Simulation summary

At the PBEsol level, a (11-20) slab of In2LaYZn2 [P-3m1] (9.3 Å thin film) shows a calculated band-gap energy of 0.00 eV. At the HSE06 level, PdTl2F6 [Fm-3m] shows a calculated widest gap in the density of states around EF of 3.054 eV and a calculated HOMO-LUMO gap of 3.054 eV. According to HSEsol, a (10-11) slab of GeO3Zn ilmenite (16.5 Å thin film) has a conduction band minimum below the vacuum level of 4.64 eV. According to r2SCAN, neutral interstitial Sc (Sc_i) in GeS3Sc6Se2 [C2/m] (36-atom supercell) has an average DOS within approximately ±0.4 eV of the Fermi level of 0.480 states/eV per atom.